Computed values

## In-Ga-O in the amorphous phase (In:Ga at. ratio 1:5), O atom (neighbours Ga at 1.94 Å (which has 3 O), Ga at 1.94 Å (5 O), In at 2.12 Å (6 O); 3.54 Å from the defect) at an O vacancy (charge 0; the missing O was bonded to 3 Ga; nearest metals Ga at 1.9 Å, Ga at 2.2 Å, Ga at 2.4 Å, Ga at 2.6 Å and Ga at 3.9 Å)
HSE06 on r2SCAN geometries results
remark: such values missed their lab check; a learned potential made the glass
oxygen-17 quadrupolar coupling C_Q: 3.33 MHz
quadrupolar asymmetry parameter η$_Q$: 0.53

## amorphous In-Ga-Zn oxide (In:Ga:Zn = 1:3:6), Ga atom (bonded to 4 O; 3.41 Å from the defect) at an O vacancy holding one H (charge -1; as H on metal; the missing O was bonded to 2 Ga and 1 Zn; nearest metals Ga at 1.7 Å, Zn at 1.9 Å, Ga at 2.5 Å, Zn at 3.2 Å and Ga at 3.3 Å)
LAK on r2SCAN geometries results
remark: such values missed their lab check; a learned potential made the glass; it may ionize in a larger cell; metals trap two of the electrons, and in HSE06 such forms are almost never as stable as charge +1
⁷¹Ga quadrupole coupling constant (C_Q): 11.3 MHz

## antipolar orthorhombic (Pbca) ZrO2 with uncompensated vacancies on 3.12% of the O sites, clamped to the polar phase's (001) plane at 0% biaxial strain, in its own lowest orientation, Zr32O62 cell
r2SCAN meta-GGA results
remark: not checked against measurements
energy above the polar Pca2_1 film: -12.3 meV per formula unit

## O interstitial near the amorphous HfO$_2$/amorphous SiO$_2$ interface, 3.4 Å into the amorphous HfO2 from interface 2, bonded to 2 O at charge +2, bonded to 4 Hf at charge -2
HSE06 hybrid DFT results
remark: one site in one model; a metastable level; includes a wider rearrangement of the stack; the defect moves or rebonds away from this site; this method missed its lab check
-1/-2 CTL referenced to the VBM of amorphous HfO$_2$: 1.60 eV
separation between the amorphous HfO$_2$ conduction-band edge and the -1/-2 trap level, E$_C$ − E$_t$: 3.96 eV
-1/-2 CTL referenced to the VBM of amorphous SiO$_2$: 2.12 eV
separation between the amorphous SiO$_2$ conduction-band edge and the -1/-2 trap level, E$_C$ − E$_t$: 5.35 eV